Formula & Space group & Theory & Result \\
\hline
MgZn2C3N6 & C2/m & DFT-LDA & hole effective mass (harmonic mean over directions) 0.856 m₀ \\
Ba2Pd2SiGe5 & Amm2 & PET-OMat-S (machine-learned potential) & compression modulus 66 GPa \\
monoclinic ordered MgS$_{0.75}$Te$_{0.25}$ & Cm, #8 & HSE & computed smallest direct gap 2.830 eV \\
tetragonal Mo$_{3}$Nb & P4/mmm, #123 & DFT-LDA & Debye temperature from elastic constants 448.5 K \\